First-principles data

formula; space group; system; theory; remark; result
GaAl₂As₃; C222, no. 21; -; PBEsol; -; formation energy per atom -0.39 eV atom⁻¹
LiCdP; R-3m; -; PBEsol; doubtful; "average ε∞ 10.52; n∞ (orientational average) 3.244"
Cu₂ScInW₄O₁₆; C2, no. 5; -; HSE06; -; "mass density 7.534 g cm⁻³; average nearest-neighbor distance 1.872 Å; lattice constant a 9.667 Å; cell parameter along the b axis 11.76 Å; c lattice constant 4.956 Å; lattice parameter β (conventional cell) 90.92 degrees"
Cd₆S₅Se; P31m, no. 157; -; rev-vdW-DF2; -; formation energy per atom -0.71 eV atom⁻¹
Pb₂SiS₄; P2₁/m, no. 11; -; PBEsol; without LO-TO splitting; ω_max(Γ) 530 1/cm
B3Al2P2Sb3; R3m; -; r²SCAN; without LO-TO splitting; ω_max(Γ) 674 1/cm
TaCu₂Al; Fm-3m, no. 225; -; vdW-DF3-opt2; -; formation energy per atom -0.02 eV atom⁻¹
Ta₂Ir; I4/mmm, no. 139; -; PET-MAD-S 1.6 (machine-learned potential); -; average volume per atom 16.7 A^3/atom
CaIn₂PbIBr₅; P1, no. 1; -; r²SCAN; doubtful; reciprocal of the direction-averaged inverse hole effective mass 2.770 m0
MgAs₂; I4₁22, no. 98; -; PET-MAD-S 1.6 (machine-learned potential); -; B0 38 GPa
Cu10CoNi; I4/mmm; -; PBEsol; without LO-TO splitting; ω_max(Γ) 272 1/cm
Ti₂NbV₂Fe; C2/m, no. 12; -1.5% (100) biaxial strain; PET-OMat-S (machine-learned potential); -; lowest optical phonon frequency at Γ (imaginary shown as negative) 111.2 1/cm
Ba₃SrCd₂Sb₄; Cm, no. 8; -; SevenNet-0 (machine-learned potential); -; formation energy per atom -0.90 eV atom⁻¹
ZnSnBi2; I-42d; -; HSE06; -; average volume per atom 34.8 A^3/atom
SnPbSeTe; P6₃mc, no. 186; in the SnCdSeTe lattice; r2SCAN+rVV10; -; "average nearest-neighbor distance 2.838 Å; average distance from the Pb site to its 3 nearest neighbors 2.787 Å"
Hf₂Pd₃Ag; P4mm, no. 99; uniaxially strained by +1% along [001], zero transverse strain; HSEsol+SOC; -; "DOS near EF (about ±0.2 eV) 0.264 states/eV per atom; strain energy 1.473 meV/atom; uniaxial stress (tension positive) 2.695 GPa"